DFT results

Compound  Space group  Method  Volume [Å³/atom]
rhombohedral ordered La2AgIn0.5Ga0.5  R-3m, rhombohedral  PET-OMat-S (machine-learned potential)  28.7